First-principles data

## NbPd$_{3}$Au$_{5}$ (#44)
r2SCAN results
calculated density: 15.51 g/cm³
mean nearest-neighbour distance: 2.783 Å
lattice parameter a: 3.955 Å
lattice parameter b: 8.797 Å
lattice parameter c: 8.597 Å
average nearest-neighbor distance around Pd (CN = 12): 2.865 Å